Calculated properties

Crystal & Space group & System & Theory & Remark & Strain perpendicular to the (001) plane [%] \\
\hline
ordered Sc0.5Al0.5N & P-4m2 & (001)-plane biaxial strain: -2.4% & GGA-PBEsol & - & 2.811 \\
ordered Ga0.5Al0.5N & P4/mmm & (001)-plane biaxial strain: -1.2% & GGA-PBEsol & - & 1.064 \\
gamma-TiCu & P4/nmm & (001)-plane biaxial strain: +2% & GGA-PBEsol & - & -2.069 \\
B2 YZn & - & (001)-plane biaxial strain: -1% & GGA-PBEsol & doubtful & 1.050 \\
Ga2AlN3 & I-4m2 & (001)-plane biaxial strain: +0.5% & GGA-PBEsol & - & -0.578 \\
Hf2Ge & I4/mcm & -0.75% biaxial strain in the (001) plane & GGA-PBEsol & - & 0.432 \\
AuCu I & - & (001)-plane biaxial strain: +1.5% & GGA-PBEsol & - & -2.495 \\
beta-BaCu2S2 & - & (001)-plane biaxial strain: +3% & GGA-PBEsol & doubtful & -2.489 \\
tetragonal germanium oxide & - & (001)-plane biaxial strain: -1.5% & GGA-PBEsol & - & 1.001 \\
PbTiO3 & P4mm & +1% biaxial strain in the (001) plane & GGA-PBEsol & - & -2.353 \\
cassiterite (tin(IV) oxide) & - & (001)-plane biaxial strain: -3% & GGA-PBEsol & - & 2.413 \\
sodium zinc antimonide & P4/nmm & (001)-plane biaxial strain: -1% & GGA-PBEsol & doubtful & 0.738 \\
beta-cristobalite silicon(IV) oxide & I-42d & (001)-plane biaxial strain: +1% & GGA-PBEsol & - & -0.357 \\
γ-titanium monoaluminide & - & (001)-plane biaxial strain: -1.5% & GGA-PBEsol & - & 1.687 \\
Ca2ZnN2 & I4/mmm & +0.8% biaxial strain in the (001) plane & GGA-PBEsol & - & -0.287 \\
AlB2N3 & I-4m2 & (001)-plane biaxial strain: +0.8% & GGA-PBEsol & - & -0.461 \\
BaCu2Se2 & I4/mmm & (001)-plane biaxial strain: -1% & r²SCAN & - & 0.868 \\
GaBAs2 & P-4m2 & (001)-plane biaxial strain: +1% & GGA-PBEsol & - & -0.698 \\
yttrium nickel borocarbide & I4/mmm & (001)-plane biaxial strain: -3% & GGA-PBEsol & - & 2.747 \\
NiSi3P4 & I-42m & (001)-plane biaxial strain: -4.5% & GGA-PBEsol & - & 4.406 \\
potassium bromoplatinite & P4/mmm & (001)-plane biaxial strain: +2% & r²SCAN & - & -1.169 \\
ordered Sn0.5Ge0.25Si0.25 & P-4m2 & (001)-plane biaxial strain: +1.2% & r²SCAN & - & -1.006 \\
CuAu-ordered GaP0.5As0.5 & - & (001)-plane biaxial strain: +2.25% & GGA-PBEsol & - & -2.097 \\
ordered Mg0.75Zn0.25O & I4/mmm & (001)-plane biaxial strain: +2.4% & GGA-PBEsol & - & -1.738 \\
Li2CN2 & I4/mmm & -1.5% biaxial strain in the (001) plane & GGA-PBEsol & - & 0.933 \\
ordered AlAs0.5Sb0.5 & P-4m2 & (001)-plane biaxial strain: +2% & GGA-PBEsol & - & -2.045 \\
MgHgS2 & P-4m2 & +1% biaxial strain in the (001) plane & GGA-PBEsol & - & -1.609 \\